| formula | symmetry | case | method | theoretical minimum direct band gap [eV] |
|---|---|---|---|---|
| SrClBr | R-3m, No. 166 | +1% isotropic strain within the (11-20) plane | B3PW91 | 6.520 |